compound; symmetry; system; functional; Seebeck coefficient S at T = 600 K and doping concentration 1e+18 cm⁻³ [μV/K]; Seebeck coefficient S at T = 600 K and doping concentration 1e+19 cm⁻³ [μV/K]; Seebeck coefficient S at T = 600 K and doping concentration 1e+20 cm⁻³ [μV/K]; Seebeck coefficient S at T = 600 K and doping concentration 1e+21 cm⁻³ [μV/K]
tetragonal YOF; P4/nmm; holes; HSE06+SOC; 835; 637; 439; 241